Calculated properties

compound & system & functional & remark & segregation energy relative to a substitutional site in bulk CoSi$_2$ (negative = favorable segregation) [eV] \\
\hline
Si substituting for Co at the Σ11 (113)[1-10] symmetric tilt grain boundary in fluorite CoSi2 & substituting on the most compressed Co site, one antisite atom per 0.94 nm² & r2SCAN & not checked against measurements & 1.30 \\
Ti substituting for Co at the coincidence interface of Si-terminated CoSi2(111) with Ta-terminated WC-type TaN(0001) & substituting for Co 1.2 Å from the interface plane, one solute atom per 0.86 nm², matched at 7:12 surface cells, rotated by 10.9°, TaN strained by -2.2% and -2.2% & r2SCAN & not checked against measurements; an idealized interface, with no sites tried inside the TaN & -0.03 \\